Calculated properties

At the rev-vdW-DF2 level, the elementary step CNC(CH2)NC* → CH2CNC* + CN* over Ru(0001) in the presence of 7.9 preadsorbed CH species per nm² (periodic surface cell of 1.02 square nanometres) (remark: this method missed its lab check on clean surfaces' barriers; the layer has a lower arrangement that the search missed; counts from the reactant's rearranged layer) shows a transition-state destabilization relative to the clean surface, both energies referenced to the gas (positive = less stable) of 0.67 eV.